wurtzite GaN (P63mc), Na on Ga's site, charge 0, spin 1, about Cs symmetry, nucleus: Ga with 4 N at 1.93 to 1.96 Å, 1.96 Å from the atom with the most spin, mean of 2 alike by hybrid DFT (HSE06) (remark: the isotropic part lacks core polarization) => principal ⁶⁹Ga hyperfine value (smallest in size) -43.8 MHz, principal ⁶⁹Ga hyperfine value (middle in size) -46.7 MHz, principal ⁶⁹Ga hyperfine value (largest in size) -48.4 MHz